First-principles data

[r2SCAN+rVV10] bare ruthenium(0001), reaction Hf(OiPr)4 → C12H27HfO4* + H* (by C-H scission; Hf(OiPr)4 = tetraisopropoxohafnium) at a full inhibitor layer of aniline (bound by aniline → C6H6N* + ½ H2; 1.9 per nm²), 1.57 nm² cell (remark: not checked against measurements): reaction energy (from the separated reactants to the adsorbed products) = -1.68 eV
[optB88-vdW//rev-vdW-DF2] the reaction BN(CH3)2* → N(CH3)2* + B* on Mo(111) (remark: not checked against measurements): reaction energy (each species adsorbed separately) = 0.26 eV